Simulation summary

Task: estimate the r²SCAN+rVV10 result for Li7Pt4Bi4 in P-43m.
Answer: integrated solar absorptance A<sub>sol</sub> of an optically flat surface 39 % and median-to-maximum ratio of the plasma frequencies along the three principal axes 1

Task: estimate the r2SCAN result for K2ZnGeS4 in I-4.
Answer: electronic dielectric constant 4.32, frequency of the lowest Γ-point optical mode 62 cm^-1, highest phonon frequency at Γ with the non-analytical term correction 415 cm^-1 and mean wavenumber of the polar vibrational modes 97 cm^-1

Q: What does r2SCAN give for B2 Na1 O6 Ta1 in #163?
A: The atomic volume is 11 Å3/atom.

Task: estimate the PBEsol result for CaSn6Te2 in P-3m1.
Answer: total magnetic moment per atom 0.0 μB/atom

Task: estimate the PBEsol result for intermetallic BaAg<sub>2</sub> in #74.
Answer: heat of formation -0.3 eV atom⁻¹

Task: estimate the r²SCAN+D4 result for Br2 Cl2 Th1 in #12.
Answer: total magnetic moment per atom 0.0 μB/atom

Task: estimate the r²SCAN, of the electrons alone, at long wavelengths result for As2 O6 S1 in #18.
Answer: linear birefringence 0.189 and n 1.799

Task: estimate the r²SCAN+rVV10 result for K2AsP2 in Fmmm.
Answer: heat of formation -0.5 eV atom⁻¹

Q: What does PBEsol give for intermetallic OsRhAl<sub>2</sub> in #225?
A: The ρ<sub>ph</sub>(300 K) along the highest-conductivity axis, with SOC is 3.82 μΩ-cm, the resistivity anisotropy ρ<sub>max</sub>/ρ<sub>min</sub> with SOC is 1, the phonon-limited resistivity at 77 K from the Ziman formula, including spin-orbit coupling is 0.48 μΩ-cm, the phonon-limited (1/ρ)(dρ/dT) at T = 300 K (with SOC) is 0.39 % per K, the Drude scattering time τ at 300 K (with SOC) is 33.4 fs and the PBEsol plasma energy including spin-orbit coupling is 6.19 eV.

Q: What does r²SCAN+rVV10 give for Ag1 Sb3 Sn1 Te3 in #160?
A: The heat of formation is -0.1 eV atom⁻¹.

Q: What does HSE06 give for Mg2CdAs2 in P3m1?
A: The heat of formation is -0.5 eV atom⁻¹.

Q: What does r²SCAN+rVV10 give for the mercury niobium sulfide Hg<sub>4</sub>Nb<sub>3</sub>S<sub>6</sub> in #189?
A: The heat of formation is -0.9 eV atom⁻¹.